formula  method  pore-limiting diameter [Å]
Cd(pyrazine)(triazine)NbOF5  r2SCAN-D4 geometry with van der Waals radii  4.05